Simulation summary

Within DFT (r2SCAN), V7Mo2 (space group C2/m, #12) is found to have a density of states within about 0.2 eV of the Fermi level of 1.305 states/eV per atom.
The (100) surface of LaIrSbO (space group P4/nmm) (12.6 Å film) was studied in hybrid DFT (HSE06), where its density of states within about 0.2 eV of the Fermi level equals 0.157 states/eV per atom.
The (010) surface of TaV2N (space group C2/m, #12) (film 8.7 angstroms in thickness) was studied in DFT-PBEsol, where its density of states within about 0.2 eV of the Fermi level equals 0.811 states/eV per atom.
WRu5 (space group P-62m) was studied in r2SCAN+rVV10, where its density of states within about 0.2 eV of the Fermi level equals 0.724 states/eV per atom.
Within DFT-PBEsol, the (100) surface of V4Al3 (space group I4/mmm, #139) (film 4.7 angstroms in thickness) is found to have a density of states within about 0.2 eV of the Fermi level of 0.784 states/eV per atom.
The (100) surface of SnTe5 (space group P2/m, #10) (film 21.9 angstroms in thickness) was studied in hybrid DFT (HSE06), where its density of states within about 0.2 eV of the Fermi level equals 0.511 states/eV per atom.
The (11-20) surface of Nb4GeC2Sb (space group P-6m2, #187) (film 8.2 angstroms in thickness) was studied in DFT-PBEsol, where its density of states within about 0.2 eV of the Fermi level equals 0.680 states/eV per atom.
The (11-20) surface of La2AuZnSi2 (space group P-6m2, #187) (film 8.5 angstroms in thickness) was studied in DFT-PBEsol, where its density of states within about 0.2 eV of the Fermi level equals 0.745 states/eV per atom.
Within DFT (r2SCAN), the (001) surface of NbAu2 (space group I4/mmm, #139) (film 6.0 angstroms in thickness) (remark: doubtful) is found to have a density of states within about 0.2 eV of the Fermi level of 1.130 states/eV per atom.
Within hybrid DFT (HSE06), the (10-10) surface of WRh5 (space group P-62m) (16.3 Å film) is found to have a density of states within about 0.2 eV of the Fermi level of 0.792 states/eV per atom.
YMn2Si2 (space group I4/mmm) was studied in hybrid DFT (HSE06), where its density of states within about 0.2 eV of the Fermi level equals 0.300 states/eV per atom, its spin polarisation near the Fermi level equals 3.83 % and its largest spin moment on one atom equals 3.458 μB. Measurements on it find an ordered moment of 2.4 μB (for Mn).
The (001) surface of Mg2Ir3Zn6 (space group C2/m, #12) (film 9.5 angstroms in thickness) was studied in r2SCAN+SOC, where its density of states within about 0.2 eV of the Fermi level equals 0.365 states/eV per atom.